tetragonal CdTiRbAs₂ (P4̄m2) by r2SCAN -> D_calc 4.08 g/cm³, ΔE vs. competing phases 210 meV atom⁻¹, cohesive energy (E_coh) 2.99 eV atom⁻¹
rutile-type FeO₂ by r2SCAN -> total magnetic moment per atom 0.00 μ_B/atom
CaTh2Sc (Pmmn) by r2SCAN -> V/N 32.5 Å³/atom
orthorhombic PtHfGe (Pnma) by vdW-DF-cx -> heat of formation -0.95 eV atom⁻¹